First-principles data

B2GP-PLYP-D3(BJ)//ωB97X-D3(BJ) predicts that the gas-phase dissociative ionization e⁻ + GaHEt2 → GaHEt + C2H5⁺ + 2 e⁻ (remark: not checked against measurements) has a thermochemical threshold energy at 0 K of 11.04 eV.